Computed values

formula	case	theory	remark	result
amorphous SiO2 with 4.1 OH/nm²	HfI4 adsorbed on a full inhibitor layer of butylphosphonic acid (bound by BuPO3H2 + OH* → PC4H10O3* + H2O; 3.4 per nm²), lateral cell area: 1.45 nm²	transition-state theory on rev-vdW-DF2//r2SCAN+rVV10	not checked against measurements; one patch of a glass that a learned potential made; the slab has a lower form; with estimated vibrations	Arrhenius parameter E_a of molecular desorption at 250 °C 1.22 eV; log10 of the molecular desorption rate constant in s⁻¹ at 150 °C 3.4; log10 of the molecular desorption rate constant in s⁻¹ at 250 °C 6.2; log10 of the molecular desorption rate constant in s⁻¹ at 350 °C 8.1
amorphous HfO2 with 6.7 OH/nm²	tricarbonyl(trimethylenemethane)ruthenium adsorbed on a full inhibitor layer of (dimethylamino)trimethylsilane (bound by SiMe3(NMe2) + H* → SiC3H9* + C2H7N; 2.5 per nm²), lateral cell area: 1.19 nm²	transition-state theory on HSE06-D3(BJ)//r2SCAN+rVV10	not checked against measurements; one patch of a glass that a learned potential made; with estimated vibrations	Arrhenius parameter E_a of molecular desorption at 250 °C 0.66 eV; log10 of the molecular desorption rate constant in s⁻¹ at 150 °C 9.7; log10 of the molecular desorption rate constant in s⁻¹ at 250 °C 11.2; log10 of the molecular desorption rate constant in s⁻¹ at 350 °C 12.2
bare tungsten(110)	pinacolborane adsorbed, lateral cell area: 1.13 nm²	transition-state theory on rev-vdW-DF2//r2SCAN+rVV10	this method missed its lab check on desorption	Arrhenius parameter E_a of molecular desorption at 250 °C 1.84 eV; log10 of the molecular desorption rate constant in s⁻¹ at 150 °C -4.3; log10 of the molecular desorption rate constant in s⁻¹ at 250 °C 0.0; log10 of the molecular desorption rate constant in s⁻¹ at 350 °C 2.8; log10 of the molecular desorption rate constant in s⁻¹ at 450 °C 4.8
amorphous Al2O3 with 7.2 OH/nm²	dichlorobis(cyclopentadienyl)hafnium adsorbed, lateral cell area: 1.11 nm²	transition-state theory on ωB97M-V//r2SCAN+rVV10	not checked against measurements; one patch of a glass that a learned potential made; the slab has a lower form	Arrhenius parameter E_a of molecular desorption at 250 °C 1.41 eV; log10 of the molecular desorption rate constant in s⁻¹ at 150 °C 1.6; log10 of the molecular desorption rate constant in s⁻¹ at 250 °C 4.9; log10 of the molecular desorption rate constant in s⁻¹ at 350 °C 7.1; log10 of the molecular desorption rate constant in s⁻¹ at 450 °C 8.6
bare ruthenium(0001)	tricarbonyl(trimethylenemethane)ruthenium adsorbed on a full inhibitor layer of pyridine (bound by pyridine → pyridine*; 2.5 per nm²), less one molecule per cell,, lateral cell area: 1.57 nm²	transition-state theory on r2SCAN+rVV10	not checked against measurements; with estimated vibrations	Arrhenius parameter E_a of molecular desorption at 250 °C 3.14 eV; log10 of the attempt frequency for molecular desorption in s⁻¹ at 250 °C 18.2; log10 of the molecular desorption rate constant in s⁻¹ at 150 °C -19.2; log10 of the molecular desorption rate constant in s⁻¹ at 250 °C -12.0; log10 of the molecular desorption rate constant in s⁻¹ at 350 °C -7.2
a-Si3N4 with 4.3 NH2/nm² and 4.3 NH/nm²	hexamethyldisilazane adsorbed, lateral cell area: 1.16 nm²	transition-state theory on ωB97M-V//r2SCAN+rVV10	not checked against measurements; one patch of a glass that a learned potential made; the slab has a lower form	Arrhenius parameter E_a of molecular desorption at 250 °C 0.79 eV; log10 of the molecular desorption rate constant in s⁻¹ at 150 °C 8.8; log10 of the molecular desorption rate constant in s⁻¹ at 250 °C 10.6; log10 of the molecular desorption rate constant in s⁻¹ at 350 °C 11.8; log10 of the molecular desorption rate constant in s⁻¹ at 450 °C 12.7
bare TiN(100) surface	RuO4 adsorbed on a full inhibitor layer of 1,2,4-triazole (bound by triazole → C2H2N3* + ½ H2; 5.6 per nm²), less one molecule per cell,, lateral cell area: 1.78 nm²	transition-state theory on optB88-vdW//r2SCAN+rVV10	not checked against measurements; with estimated vibrations	Arrhenius parameter E_a of molecular desorption at 250 °C 4.79 eV; log10 of the molecular desorption rate constant in s⁻¹ at 150 °C -39.3; log10 of the molecular desorption rate constant in s⁻¹ at 250 °C -28.4; log10 of the molecular desorption rate constant in s⁻¹ at 350 °C -21.0
bare molybdenum(110)	MoO2Cl2 adsorbed on a full inhibitor layer of methanethiol (bound by MeSH → CH3S* + ½ H2; 7.8 per nm²), lateral cell area: 1.54 nm²	transition-state theory on rev-vdW-DF2//r2SCAN+rVV10	not checked against measurements; the adsorbed precursor is ionized, so this holds only at about one per cell; with estimated vibrations	Arrhenius parameter E_a of molecular desorption at 400 °C 0.84 eV; log10 of the molecular desorption rate constant in s⁻¹ at 250 °C 8.3; log10 of the molecular desorption rate constant in s⁻¹ at 400 °C 10.2; log10 of the molecular desorption rate constant in s⁻¹ at 550 °C 11.3